Calculated properties

single O-for-Si substitution 3.5 Å beneath the terminating Ni layer of δ-Ni<sub>2</sub>Si(100), c > a > b cell setting by RPBE on rescaled rev-vdW-DF2 geometries (remark: the same calculation in rev-vdW-DF2 missed its lab check on pure metals; the clean slab may be magnetic) -> substitution energy (O taken from gaseous H2O minus H2, Si returned to solid Si) 4.24 eV
single Ag adatom on suspended monolayer 1H (trigonal prismatic) MoS<sub>2</sub> with one Mo site occupied by Re by r²SCAN+rVV10 (remark: not checked against measurements) -> barrier to pass through the sheet from where it lands 5.30 eV
amorphous Al<sub>2</sub>O<sub>3</sub> with a surface OH density of 7.2 nm⁻², C atom (bonded to 3 H and C; one of 3 alike) of intact adsorbed tBuOH, surface coverage 0.90 nm⁻² by r²SCAN on r²SCAN+rVV10 geometries (remark: one small patch, and a learned potential made the glass; the surface is metastable, as it has a lower form) -> Bader charge of C (ground state) -0.01 e, Bader charge of C (with the core hole, counting its charge) -1.11 e, adsorbate's gain of Bader electrons with the core hole (which overstates the charge transfer) 0.07, range of the initial-state C 1s shifts over the like atoms (highest less lowest) 0.39 eV
aqueous-phase Sn–O bond breaking by the OH⁻ anion in tin silicate modeled by the Sn(OH)<sub>3</sub>-OSi(OH)<sub>3</sub> cluster, 1 M etchant, +3 explicit H2O, hydrolytic cleavage by r²SCAN-D4/SMD//B3LYP-D4 (remark: this method missed its lab check; includes the metal's uptake of water; the metal may hold too few waters; forms with a further bridge, which can be much lower, were left out) -> Gibbs energy of the reactant complex relative to the separated reactants (25 °C) -108.3 kJ/mol, Gibbs energy of the product complex relative to the separated reactants (25 °C) -90.6 kJ/mol
the aqueous cleavage of the Al-O bond of Al(OH)2(H2O)-OSi(OH)3 (a cluster model of a silicate of Al) by HF2⁻ with NH4⁺, 3 further explicit waters, etchant at 1 mol/L, its parts already together, a path on which the metal first binds the new group by LC-ωPBE-D3(BJ)/SMD//B3LYP-D4 (remark: this method missed its lab check; the change with temperature is unreliable; the metal has fewer neighbors than in many solids, so may react far more easily than its film; the metal may hold too few waters; ωB97M-V's barriers on metals are below measured ones; forms with a further bridge, which can be much lower, were left out) -> log10 of the Eyring rate per bond in s⁻¹ (80 °C, 1 mol/L of preassociated etchant) 4.5
clean copper (111) surface, reaction Cu(hfac)2 → Cu(hfac)* + hfac* (Cu(hfac)2 = bis(hexafluoroacetylacetonato)copper), lateral cell area: 1.48 nm² by rev-vdW-DF2//r²SCAN+rVV10 (remark: r2SCAN+rVV10 missed its lab check on barriers; a lower, reacted state exists; the adsorbed molecule has a nearly broken bond) -> activation barrier (from the adsorbed state) 0.03 eV
Ir(EtCp)(chd) adsorbed on Ir(211) precovered with 1.6 (EtCp) per nm², 1.82 nm² cell, chd: 1,3-cyclohexadiene by optB88-vdW//rev-vdW-DF2 (remark: the same calculation in rev-vdW-DF2 missed its lab check on clean surfaces) -> adsorption energy (negative if bound) -2.91 eV
β-trisilicon tetranitride, Fe-on-Si substitution (FeSi), charge +1, spin 5/2, about Cs symmetry, nucleus: N with 2 Si at 1.70 to 1.72 Å and 1 Fe at 1.84 Å, 1.84 Å from the atom with the most spin, mean of 2 alike by r²SCAN on HSE06 geometries (remark: a state with opposed spins is lower; not HSE06's ground state; in a test radical the isotropic part was over 25% off the all-electron value) -> isotropic ¹⁴N hyperfine coupling a 4.11 MHz, axial ¹⁴N hyperfine coupling b (A∥ = a + 2b) 1.18 MHz
fluorinated β-Ga2O3(010), with 2.9 terminal F and 8.7 bridging F per nm², etch step *GaF3 + HCl(g) → *GaF3-Cl + H (on 1 O) (HCl splitting its H-Cl bond), periodic slab with a lateral area of 1.37 nm² by rev-vdW-DF2//r²SCAN+rVV10 (remark: not checked against measurements; the surface is metastable, as it has a lower form) -> activation barrier (from the adsorbed state) 1.39 eV, transition-state energy (relative to the separated reactants) 0.78 eV
TaAs in I41md, free-standing 0.62 nm diameter [100] nanowire, 6 atoms per repeat, as Ta3As3 by RPBE on rescaled r²SCAN geometries (remark: this method missed its lab check on elements' work functions) -> work function 4.06 eV
Si in Fd-3m, interstitial Cu at the Frank partial of interstitial type, Burgers vector 1/3⟨111⟩, line along ⟨110⟩, fault plane (111), core structure: 5/7 ring, with every atom fourfold, one defect per 15.4 Å of line by HSE06 on r²SCAN geometries (remark: not checked against measurements) -> most stable charge state (at the core, Fermi level at mid-gap) 1 e, most stable charge state (in the bulk, Fermi level at mid-gap) 1 e, transition level above the bulk valence band (+1/0, at the core) 0.74 eV, transition level above the bulk valence band (+1/0, in the bulk) 1.05 eV
reaction Al(hfac)* → Al* + hfac* on Rh(111), hfac: hexafluoroacetylacetonate by RPBE//rev-vdW-DF2 -> activation barrier from the adsorbed reactant 1.59 eV